DFT results

With rMS-RPBEl, we obtain for the (101) facet of Hg$_{2}$SiS$_{4}$ (I$\bar{4}$2m, no. 121) (15.1 Å thin film) an electron affinity of 4.4 eV.

Calculations on the (10-11) surface of RaAs2O6 (P-31m) (10.4 Å film) with rMS-RPBEl yield an electron affinity of 2.9 eV.